{"formula": "Li₃CmAs₂", "sg": "P3̄m1, no. 164", "xc": "DFT-r2SCAN", "band centre from the Fermi level (filled shells, As 4p) [eV]": -2.61}